Computed values

MACE-MPA-0 (machine-learned potential) gives orthorhombic Ag3Sn (-2% biaxial strain in the (001) plane) a strain-induced change in total energy of 3.872 meV per atom and an average in-plane stress (σxx + σyy)/2 (tensile > 0) of -1.635 GPa. rVV10 predicts that CoC2N2S2 (space group C2/m) (at 1.5 GPa) (remark: doubtful; without LO-TO splitting) has a top zone-centre optical mode of 2119 1/cm. BLYP predicts that WC-type RuB has an atomic volume of 10.7 Å^3/atom. BEEF-vdW gives CaPd2AsP3 (space group Imm2) (-1.2% biaxial strain in the (001) plane) (remark: without LO-TO splitting) a top zone-centre optical mode of 492 1/cm.